{"formula": "bare Ni(111)", "case": "ordered monolayer of the carboxylic acid C13H26O2 (R-COOH → RCOO* + ½ H2, R = dodecyl), 3.85 molecules per nm², 1 per cell", "xc": "optB88-vdW on rev-vdW-DF2 geometries", "remark": "not checked against measurements; uncertain by about 0.2 μB", "change in the ferromagnetic slab's spin moment on coating [μB per molecule]": 0.1}